Calculated properties

MoN (10−11) (δ-MoN structure)/Mo (110) interface; r2SCAN+rVV10; work of separation: 4.90 J m-2; work of adhesion (capped at twice the metal surface energy): 4.90 J m-2; Young–Dupré contact angle: 63.1 degrees; vertical distance across the interface: 1.71 angstrom
tetragonal PrOBr (001)/zinc-blende BN (100); r2SCAN+rVV10 with HSE06 band edges (remark: 4f levels left out); ΔEv (film relative to the substrate): -1.49 eV; ΔEc (film relative to the substrate): -1.91 eV
monoclinic Pt₃Si (10-1) contact on orthorhombic PtO₂ (100); r2SCAN+rVV10 with HSE06 band edges (remark: this method failed a lab check: a barrier's change between two metals on one substrate); n-type Schottky barrier: 0.714 eV; p-type Schottky barrier: 1.40 eV
orthorhombic Y₂TiSnO₇ (space group Imma, orthorhombic); r²SCAN; strain ε at the optimal simple lattice match with Si(001): 6.3 %
SrTi₀.₅Ge₀.₅O₃–K₀.₅Na₀.₅NbO₃ heterointerface grown on SrTiO₃(001); a dielectric-dependent hybrid + SOC (remark: this method failed a lab check: barrier for electrons); ΔEc (second layer relative to the first layer): -1.66 eV
Sb3Zr on amorphous HfO2; r²SCAN (remark: a learned potential made the glass; this method failed a lab check: effective work function on HfO₂); effective work function of the metal on the dielectric: 4.28 eV
Ga on BeTe(001); r²SCAN; interface energy per unit area: 0.582 J m-2
trigonal SnS₂ (0001)/hexagonal InN (0001)A; r2SCAN+rVV10 with HSE06 band edges; ΔEv (film relative to the substrate): -0.383 eV; ΔEc (film relative to the substrate): 1.22 eV
hexagonal LaCu₂ (0001)/face-centered cubic Al (111); r2SCAN+rVV10; work of separation: 2.64 J m-2; closest atomic contact across the interface: 2.38 angstrom; contact potential difference (CPD): 0.205 eV
hexagonal WB₂ (0001)/rhombohedral MgTiO₃ (0001); r2SCAN+rVV10 (remark: this method failed a lab check: work of separation); work of separation: 2.40 J m-2
tetragonal Tl₃In₅Se₈ (space group P422, tetragonal); derived from HSE06 and from an estimate of the branch point (r2SCAN); shifted BPE referenced to the top of the valence band: 0.454 eV
emplectite BiCuS₂ (001)/cubic ZnTe (100); r2SCAN+rVV10; work of separation: 0.342 J m-2; closest atomic contact across the interface: 2.44 angstrom; interface dipole potential step ΔV: -0.352 eV